Computed values

r2SCAN+U gives CoK3O2 (P4_2/mnm, tetragonal) a net spin moment of 0.00 μ_B/atom.